Compound	Space group	Method	Mean hole mass [mₑ]
LiScGeO4	Pnma	r2SCAN+rVV10, averaged at 300 K	2.45